Calculations on Al2AsGaIn3P5 [P1] with DFT (PBE) yield a ΔH_mix relative to In3Ga3P5As (Cm) and In3Al3P5As (Cm) of 0.948 meV per atom.